Calculated properties

r²SCAN+SOC run on TiMo₆Ga (Amm2) finished: volume = 16 Å3/atom